Computed values

We ran the study of a defect (r2SCAN, against HSE06's band edges) on Al-site Mg in hexagonal Na3Ca3AlP4 (P63mc) and found that its ΔHf of the defect at EF = E_VBM + Eg/2 in its most favorable growth limit is 0.34 eV. We ran the study of a defect (r2SCAN+rVV10, against HSE06's band edges) on V on Ga's site in Ga2Te3 (Cc) and found that its ΔHf of the defect at EF = E_VBM + Eg/2 in its most favorable growth limit is 1.00 eV and its defect formation energy at mid-gap on the lowest-energy site under the most favorable growth conditions is 1.00 eV. When Cu in an interstitial position in tetragonal Ga2SiSe (I-42d) is calculated with the study of a defect (r2SCAN, against HSE06's band edges), the ΔHf of the defect at EF = E_VBM + Eg/2 in its most favorable growth limit is 1.71 eV and the midgap interstitial formation energy E_form relative to the elemental phase is 1.41 eV. We ran the study of a defect (r2SCAN, against HSE06's band edges, with one trapped carrier's self-interaction removed) on Al in an interstitial position in triclinic La2W2O9 (P-1) and found that its ΔHf of the defect at EF = E_VBM + Eg/2 in its most favorable growth limit is -2.03 eV and its midgap interstitial formation energy E_form relative to the elemental phase is -5.35 eV. When Na in an interstitial position in trigonal Bi4SiSe7 (P-3m1) is calculated with the study of a defect (r2SCAN+rVV10, against HSE06's band edges), the ΔHf of the defect at EF = E_VBM + Eg/2 in its most favorable growth limit is 0.13 eV and the midgap interstitial formation energy E_form relative to the elemental phase is -1.85 eV. We ran the study of a defect (r2SCAN+rVV10, against HSE06's band edges) on H in an interstitial position in tetragonal MgCdGe2As4 (I-4) and found that its ΔHf of the defect at EF = E_VBM + Eg/2 in its most favorable growth limit is 1.47 eV. When interstitial Ag in MgHgZn2Se4 (I-42m) is calculated with the study of a defect (r2SCAN+rVV10, against HSE06's band edges), the ΔHf of the defect at EF = E_VBM + Eg/2 in its most favorable growth limit is 1.05 eV and the midgap interstitial formation energy E_form relative to the elemental phase is 1.05 eV. We ran the study of a defect (r2SCAN, against HSE06's band edges) on S in an interstitial position in rhombohedral Sr4HfO6 (R-3c) and found that its ΔHf of the defect at EF = E_VBM + Eg/2 in its most favorable growth limit is 3.16 eV and its midgap interstitial formation energy E_form relative to the elemental phase is 1.78 eV. We ran the study of a defect (r2SCAN, against HSE06's band edges) on Si-site Zn in zinc-blende SiC and found that its ΔHf of the defect at EF = E_VBM + Eg/2 in its most favorable growth limit is 4.00 eV. We ran the study of a defect (r2SCAN, against HSE06's band edges) on As-site Ge in monoclinic BeSnAsP (Cc) and found that its ΔHf of the defect at EF = E_VBM + Eg/2 in its most favorable growth limit is 0.92 eV. When interstitial P in Sr9Sn3O2 (P-3m1) is calculated with the study of a defect (r2SCAN, against HSE06's band edges), the ΔHf of the defect at EF = E_VBM + Eg/2 in its most favorable growth limit is 0.91 eV and the midgap interstitial formation energy E_form relative to the elemental phase is -2.29 eV. We ran the study of a defect (r2SCAN+rVV10, against HSE06's band edges) on interstitial Ga in tetragonal GaGe2Sb (I-42d) and found that its ΔHf of the defect at EF = E_VBM + Eg/2 in its most favorable growth limit is 1.99 eV and its midgap interstitial formation energy E_form relative to the elemental phase is 1.99 eV. We ran the study of a defect (r2SCAN+rVV10, against HSE06's band edges) on O in an interstitial position in monoclinic BaSn2S3 (P21/m) and found that its ΔHf of the defect at EF = E_VBM + Eg/2 in its most favorable growth limit is 0.90 eV and its midgap interstitial formation energy E_form relative to the elemental phase is -1.85 eV. We ran the study of a defect (r2SCAN+rVV10, against HSE06's band edges) on Sn-site Cr in tetragonal MgCdSn2As4 (I-4) and found that its ΔHf of the defect at EF = E_VBM + Eg/2 in its most favorable growth limit is 1.54 eV and its defect formation energy at mid-gap on the lowest-energy site under the most favorable growth conditions is 1.54 eV. When Cl in an interstitial position in orthorhombic AlF3 (Cmcm) is calculated with the study of a defect (r2SCAN, against HSE06's band edges), the ΔHf of the defect at EF = E_VBM + Eg/2 in its most favorable growth limit is 2.54 eV and the chlorine interstitial defect formation energy relative to the pure element, with the Fermi level at midgap is 1.34 eV. We ran the study of a defect (r2SCAN, against HSE06's band edges, with one trapped carrier's self-interaction removed) on Zr-site Y in ferroelectric orthorhombic ZrO2 and found that its ΔHf of the defect at EF = E_VBM + Eg/2 in its most favorable growth limit is -0.02 eV and its defect formation energy at mid-gap on the lowest-energy site under the most favorable growth conditions is -0.02 eV. When V on Se's site in Au2(SeO3)2(SeO4) (Cmc21) is calculated with the study of a defect (r2SCAN+rVV10, against HSE06's band edges), the ΔHf of the defect at EF = E_VBM + Eg/2 in its most favorable growth limit is 1.45 eV. We ran the study of a defect (r2SCAN, against HSE06's band edges) on Li on In's site in Cu2InAlSeS3 (P1) and found that its ΔHf of the defect at EF = E_VBM + Eg/2 in its most favorable growth limit is 0.79 eV and its defect formation energy at mid-gap on the lowest-energy site under the most favorable growth conditions is 0.79 eV. We ran the study of a defect (r2SCAN+rVV10, against HSE06's band edges) on Zn in an interstitial position in luzonite-type In0.75Ga0.25As (P-43m) and found that its ΔHf of the defect at EF = E_VBM + Eg/2 in its most favorable growth limit is 0.98 eV and its midgap interstitial formation energy E_form relative to the elemental phase is 0.98 eV. We ran the study of a defect (r2SCAN, against HSE06's band edges) on P in an interstitial position in monoclinic Al7BN8 (Cm) and found that its ΔHf of the defect at EF = E_VBM + Eg/2 in its most favorable growth limit is 4.27 eV and its midgap interstitial formation energy E_form relative to the elemental phase is 4.27 eV. When Zn-site Na in tetragonal MgZnSn2As4 (I-4) is calculated with the study of a defect (r2SCAN+rVV10, against HSE06's band edges), the ΔHf of the defect at EF = E_VBM + Eg/2 in its most favorable growth limit is 1.28 eV and the defect formation energy at mid-gap on the lowest-energy site under the most favorable growth conditions is 1.28 eV. We ran the study of a defect (r2SCAN, against HSE06's band edges) on interstitial S in Bi2O2S (Pnnm) and found that its ΔHf of the defect at EF = E_VBM + Eg/2 in its most favorable growth limit is 1.63 eV and its midgap interstitial formation energy E_form relative to the elemental phase is 1.11 eV. When Cd-site Ga in tetragonal ordered Cd0.5Zn0.5S (P-4m2) is calculated with the study of a defect (r2SCAN, against HSE06's band edges), the ΔHf of the defect at EF = E_VBM + Eg/2 in its most favorable growth limit is -0.35 eV. We ran the study of a defect (r2SCAN, against HSE06's band edges) on H in an interstitial position in orthorhombic BaZn2O3 (Cmc21) and found that its ΔHf of the defect at EF = E_VBM + Eg/2 in its most favorable growth limit is 0.39 eV. When Ge-site Rh in trigonal GeAs4Se7 (P-3m1) is calculated with the study of a defect (r2SCAN+rVV10, against HSE06's band edges), the ΔHf of the defect at EF = E_VBM + Eg/2 in its most favorable growth limit is 1.12 eV. When Si-site B in Zn2SiO4 phase IV is calculated with the study of a defect (r2SCAN, against HSE06's band edges), the ΔHf of the defect at EF = E_VBM + Eg/2 in its most favorable growth limit is 1.49 eV. We ran the study of a defect (r2SCAN, against HSE06's band edges) on Co in an interstitial position in bixbyite In2O3 and found that its ΔHf of the defect at EF = E_VBM + Eg/2 in its most favorable growth limit is 0.30 eV and its cobalt interstitial defect formation energy relative to the pure element, with the Fermi level at midgap is 0.30 eV. We ran the study of a defect (r2SCAN+rVV10, against HSE06's band edges) on Te-site Sn in tetragonal AgCd2AlTe4 (I-42m) and found that its ΔHf of the defect at EF = E_VBM + Eg/2 in its most favorable growth limit is 2.55 eV. When Fe-site Co in monoclinic FeSbS (P21/c) is calculated with the study of a defect (r2SCAN, against HSE06's band edges), the ΔHf of the defect at EF = E_VBM + Eg/2 in its most favorable growth limit is -0.16 eV. We ran the study of a defect (r2SCAN, against HSE06's band edges, with one trapped carrier's self-interaction removed) on Ag in an interstitial position in wolframite InTaO4 (P2/c) and found that its ΔHf of the defect at EF = E_VBM + Eg/2 in its most favorable growth limit is 3.67 eV and its midgap interstitial formation energy E_form relative to the elemental phase is 3.67 eV. We ran the study of a defect (r2SCAN, against HSE06's band edges, with one trapped carrier's self-interaction removed) on Ba-site Cs in orthorhombic Ba3SnO4 (Pmn21) and found that its ΔHf of the defect at EF = E_VBM + Eg/2 in its most favorable growth limit is 0.31 eV. When Ca on Tm's site in BaTm2O4 (Cmcm) is calculated with the study of a defect (r2SCAN, against HSE06's band edges, with one trapped carrier's self-interaction removed), the ΔHf of the defect at EF = E_VBM + Eg/2 in its most favorable growth limit is -0.16 eV.